Calculated properties

amorphous InGaZnO4 with a low mass density of 5.53 g cm⁻³, O atom (bonded to 2 In and 1 Ga at 1.86 to 2.10 Å), defect-free, quenched sample 6 by HSE06 on r2SCAN geometries (remark: such values missed their lab check; a learned potential made the glass) → NQCC C_Q for ¹⁷O 5.24 MHz